Simulation summary

## reaction Mo(N(CH3)2)4* → Mo(CH3NCH2)(N(CH3)2)3* + H* on Si-terminated tetragonal MoSi2(112)
RPBE//rev-vdW-DF2 results
apparent activation barrier, referenced to the gas-phase reactant: 0.92 eV

## the reaction Al(C2H5)2(Cp)* → Al(C2H5)(Cp)* + C2H5* on Al/Cu-terminated η2-CuAl(001) (axes b < c < a)
rev-vdW-DF2 results
remark: this method missed its lab check
apparent activation barrier, referenced to the gas-phase reactant: -1.38 eV

## formation of CH<sub>3</sub>C(CH<sub>2</sub>)(CH<sub>3</sub>)NH<sub>2</sub>* and H* from (CH<sub>3</sub>)<sub>3</sub>CNH<sub>2</sub>* on the Rh(111) slab with EtCp preadsorbed at a surface density of 1.9 nm⁻², surface cell area 1.57 nm²
r²SCAN+rVV10//rev-vdW-DF2 results
remark: the same calculation in rev-vdW-DF2 missed its lab check on clean surfaces' barriers; any barrier to entering the layer is left out; the slab's lower magnetic state isn't used
apparent activation barrier, referenced to the gas-phase reactant: -0.54 eV

## decomposition of adsorbed SiH<sub>3</sub>CH<sub>3</sub> to adsorbed CH<sub>3</sub> and adsorbed SiH<sub>3</sub> on the Pt(111) surface
r²SCAN+rVV10//rev-vdW-DF2 results
remark: the same calculation in rev-vdW-DF2 missed its lab check; it probably has a faster way to split; only an estimate, as no saddle converged; a reactant or product has no intact minimum
apparent activation barrier, referenced to the gas-phase reactant: -0.28 eV